monoclinic WCa₂O₅ (C2)
functional: PBEsol
effective mass of electrons: 2.19 mₑ

trigonal Cd₂MgSTe₂ (P3m1)
functional: PBEsol
effective mass of electrons: 0.11 mₑ